DFT results

Cu3Au-type Zn3Ti(111) surface | the study of adsorption in HSE06+D4 (starting from r2SCAN's structures) | H adsorption energy (HSE06+D4): -0.48 eV
orthorhombic Au5Cr (space group Cmmm, no. 65) | r²SCAN | K0: 144 GPa
triclinic WCa35N12Te18 (space group P1, no. 1) | r2SCAN+rVV10 | volume per atom: 24.6 Å3/atom
monoclinic Co5Fe2 (space group C2/m, no. 12) | r²SCAN | volume per atom: 11.2 Å3/atom
Mg2TeSe (space group R3m), In on Mg's site | the study of a defect (r2SCAN+rVV10, against HSE06's band edges, with one trapped carrier's self-interaction removed) | energy of formation of the defect with the Fermi energy at the gap centre, in the growth limit that favours it: 0.21 eV
cubic Na2O(111) surface (space group Fm-3m, no. 225) | r2SCAN+rVV10 | E_vac − E_VBM: 3.18 eV
monoclinic TiSe3(102) surface (space group P2_1/m, no. 11) | r2SCAN+rVV10 | γ_surf: 0.31 J m-2
orthorhombic CaSrSi3(131) surface (space group Cmcm, no. 63) | LDA | γ_surf: 0.76 J m-2
trigonal In2AuNi(10-10) surface (space group P-3m1, no. 164) | BEEF-vdW, on RPBE's structures | ΔE_ads of H* (DFT, BEEF-vdW): 0.01 eV | ΔE_ads of O* (DFT, BEEF-vdW): 0.77 eV | E_ads(H) − E_ads(O) (BEEF-vdW): -0.76 eV
orthorhombic SrTeO4 (space group Pbcn, no. 60) | r²SCAN | ΔEf: -1.96 eV per atom
Li2BeSiO4 (space group C2221), neutral Be vacancy, Be-rich | r²SCAN | E_f: 10.09 eV
MgCd2Se3 (space group Imm2) | r²SCAN | r2SCAN electronic dielectric constant: 5.54
tetragonal Be2GeSiN4 (space group I-4, no. 82) | HSE06 | HSE06 Fermi surface complexity factor for electrons: 1.5 | me* (HSE06, lightest direction): 0.30 m₀ | HSE06 conduction-band effective mass in the heavy-mass direction: 0.45 m₀ | smallest HSE06-calculated vertical energy difference between the electron band and the next band near the CB edge: 0.02 eV | assured electron Fermi-surface complexity factor Nv*K* at the HSE06 level: 1.5 | assured DOS mass md* for electrons from HSE06: 0.50 m₀
monoclinic MoZnO4 (space group P2/c, no. 13) | derived from HSE06, and from the study of doping limits (r2SCAN, against HSE06's band edges) | energy difference between the n-type and p-type doping limits: 1.97 eV
monoclinic W4Sr7O19(001) surface (space group C2/m, no. 12) | r2SCAN+rVV10 | γ_surf: 0.95 J m-2
orthorhombic RhLaO3 (space group Cmcm, no. 63) | r²SCAN | K0: 194 GPa